Calculated properties

BST 50/50 (space group Fm-3m, cubic) by DFT-PBEsol => mean electron mass 0.55 electron masses
Na₂KAsO₄ (space group I-42m, tetragonal) by DFT-PBEsol => mean electron mass 0.45 electron masses